Simulation summary

[r²SCAN] ilmenite-type SnMnO3, neutral Sn on the Mn site, 40-atom cell: average nearest-neighbor outward relaxation at the defect site = 0.115 angstrom, max. displacement of host atoms = 0.234 angstrom
[PBEsol] SnC in P63mc, No. 186, neutral vacant C site (site 4 of 4), 48-atom cell: average nearest-neighbor outward relaxation at the defect site = -0.101 angstrom, max. displacement of host atoms = 0.113 angstrom
[PBE] TaAgS3 in Cmcm, No. 63, neutral vacant S site (10-fold site), 30-atom cell: average nearest-neighbor outward relaxation at the defect site = -0.189 angstrom, max. displacement of host atoms = 1.372 angstrom
[PBE] ZrHfCd2O6 in R3, No. 146, neutral vacant Cd site (site 1 of 2), 30-atom cell: average nearest-neighbor outward relaxation at the defect site = 0.183 angstrom, max. displacement of host atoms = 0.300 angstrom
[rev-vdW-DF2] WSeTe in Pm, No. 6, neutral vacant W site (next to 5 Se and 1 Te), 24-atom cell: average nearest-neighbor outward relaxation at the defect site = 0.025 angstrom, max. displacement of host atoms = 0.553 angstrom
[PBE] MoN in P63/mmc, No. 194, neutral vacant N site, 32-atom cell: average nearest-neighbor outward relaxation at the defect site = -0.004 angstrom, max. displacement of host atoms = 0.061 angstrom
[PBEsol] InScY2N4 in R3m, No. 160, neutral vacant Y site (site 1 of 2), 32-atom cell: average nearest-neighbor outward relaxation at the defect site = 0.157 angstrom, max. displacement of host atoms = 0.165 angstrom
[PBE] ScInGaN3 in P3m1, neutral In-on-Ga antisite, 24-atom cell: average nearest-neighbor outward relaxation at the defect site = 0.139 angstrom, max. displacement of host atoms = 0.147 angstrom
[PBE] Co3Fe2 in I4/mmm, No. 139, neutral vacant Co site (14-fold site), 25-atom cell: average nearest-neighbor outward relaxation at the defect site = -0.027 angstrom, max. displacement of host atoms = 0.071 angstrom
[PBEsol] SnSi3Ge4 in I212121, neutral Ge vacancy (next to 2 Si and 2 Sn), 32-atom cell: average nearest-neighbor outward relaxation at the defect site = -0.406 angstrom, max. displacement of host atoms = 0.624 angstrom
[PBE] NbGe2 in P3212, neutral Ge vacancy, 27-atom cell: average nearest-neighbor outward relaxation at the defect site = -0.031 angstrom, max. displacement of host atoms = 0.178 angstrom
[rev-vdW-DF2] hexagonal MoTe2, neutral vacant Mo site, under +2% of biaxial strain in the (0001) plane, 24-atom cell: average nearest-neighbor outward relaxation at the defect site = -0.044 angstrom, max. displacement of host atoms = 0.062 angstrom
[PBEsol] InAuAl2P4 in Pmm2, neutral P vacancy (next to 2 Al and 2 Au), 32-atom cell: average nearest-neighbor outward relaxation at the defect site = 0.594 angstrom, max. displacement of host atoms = 0.716 angstrom
[PBE] Zn4TeSe3 in P-43m, neutral Zn vacancy, 32-atom cell: average nearest-neighbor outward relaxation at the defect site = -0.120 angstrom, max. displacement of host atoms = 0.284 angstrom
[PBEsol] Si2CGe in Pmm2, neutral C vacancy (site 3 of 3), 32-atom cell: average nearest-neighbor outward relaxation at the defect site = -0.215 angstrom, max. displacement of host atoms = 0.330 angstrom
[PBE] TiO2 in Fd-3m, No. 227, neutral vacant O site, 24-atom cell: average nearest-neighbor outward relaxation at the defect site = -0.108 angstrom, max. displacement of host atoms = 0.152 angstrom
[PBE] NbTaN2 in P31m, No. 157, neutral vacant Nb site (6-fold site), 36-atom cell: average nearest-neighbor outward relaxation at the defect site = 0.062 angstrom, max. displacement of host atoms = 0.109 angstrom
[PBE] zinc blende GaSb in F-43m, No. 216, neutral Sb on the Ga site, 32-atom cell: average nearest-neighbor outward relaxation at the defect site = 0.231 angstrom, max. displacement of host atoms = 0.231 angstrom
[r²SCAN] GaSc3N4 in P4/mmm, No. 123, neutral vacant N site (next to 4 Ga and 2 Sc), 32-atom cell: average nearest-neighbor outward relaxation at the defect site = 0.039 angstrom, max. displacement of host atoms = 0.535 angstrom
[PBE] AlGaP2 in Cm, No. 8, neutral Al on the Ga site (site 2 of 2), 32-atom cell: average nearest-neighbor outward relaxation at the defect site = -0.006 angstrom, max. displacement of host atoms = 0.009 angstrom
[r²SCAN+rVV10] Ge4SSe2Te in Pm, No. 6, neutral vacant Se site (site 2 of 2), 32-atom cell: average nearest-neighbor outward relaxation at the defect site = -0.469 angstrom, max. displacement of host atoms = 0.541 angstrom
[PBEsol] Sc3TiN4 in Pm-3m, neutral Ti vacancy, 32-atom cell: average nearest-neighbor outward relaxation at the defect site = 0.212 angstrom, max. displacement of host atoms = 0.212 angstrom
[r²SCAN] SnAgLi2 in Fm-3m, No. 225, neutral vacant Ag site, 32-atom cell: average nearest-neighbor outward relaxation at the defect site = -0.041 angstrom, max. displacement of host atoms = 0.077 angstrom
[PBE] Sn2GeSiO8 in C2/m, No. 12, neutral vacant O site (next to 1 Ge, 1 Si and 1 Sn), 36-atom cell: average nearest-neighbor outward relaxation at the defect site = -0.112 angstrom, max. displacement of host atoms = 0.823 angstrom
[LDA] KFe2As2 in I4/mmm, neutral K vacancy, 25-atom cell: average nearest-neighbor outward relaxation at the defect site = -0.022 angstrom, max. displacement of host atoms = 0.093 angstrom
[PBE] Nb2LiNaO6 in R3, No. 146, neutral Na on the Li site, 40-atom cell: average nearest-neighbor outward relaxation at the defect site = 0.075 angstrom, max. displacement of host atoms = 0.123 angstrom
[PBEsol] Sm-type Li, neutral vacancy (site 2 of 2), 48-atom cell: average nearest-neighbor outward relaxation at the defect site = -0.025 angstrom, max. displacement of host atoms = 0.056 angstrom
[PBE] Ta2Nb2CuAgAl10 in I4/mmm, neutral Al-on-Nb antisite, 32-atom cell: average nearest-neighbor outward relaxation at the defect site = 0.060 angstrom, max. displacement of host atoms = 0.462 angstrom
[PBE+D3(BJ)] 2H-PbI2 in P-3m1, No. 164, neutral vacant Pb site, under -0.75% of biaxial strain in the (0001) plane, 27-atom cell: average nearest-neighbor outward relaxation at the defect site = -0.047 angstrom, max. displacement of host atoms = 0.126 angstrom
[PBE+D3(BJ)] Ga3InSe4 in P3m1, No. 156, neutral Ga on the Se site (site 3 of 4), 32-atom cell: average nearest-neighbor outward relaxation at the defect site = 0.087 angstrom, max. displacement of host atoms = 0.129 angstrom
[PBE] rock salt MgO, neutral vacant O site, 32-atom cell: average nearest-neighbor outward relaxation at the defect site = 0.013 angstrom, max. displacement of host atoms = 0.013 angstrom
[r²SCAN] Ag6AuPd in P4/mmm, No. 123, neutral Ag on the Au site, 32-atom cell: average nearest-neighbor outward relaxation at the defect site = -0.002 angstrom, max. displacement of host atoms = 0.011 angstrom